First-principles data

Crystal  Symmetry  System  observed  Theory  Debye characteristic temperature from elastic data [K]
Cd1 Hf2  I4/mmm  -  -  GGA-PBEsol  233.4
4H-Ag  P63/mmc  started as P63/mmc  Ag (3-layer polytype, Fm-3m): Debye temperature = 215 K (calorimetric, Debye curve fitted where Cm = half of 3R)  GGA-PBEsol  234.7
C1 N1 Nb1 V1  P3m1  -  -  GGA-PBEsol  767.5
magnesium germanium nitride  R-3m  -  -  GGA-PBEsol  819.8